Simulation summary

rutile cell of 16 TiO₂ formula units with 1 Ti replaced with La and 1 Li inserted interstitially, most stable arrangement identified, P1 cell fully relaxed at 0 GPa by DFT (PBEsol) (remark: not checked against measurements; the rutile cell is partly reconstructed; the rutile cell can't hold a distortion that may lower it) -> lowest optical phonon frequency at q = 0 (49-atom cell, no non-analytic correction) 24 cm-1, highest Γ-point optical phonon frequency (49-atom cell, without LO-TO splitting) 808 cm-1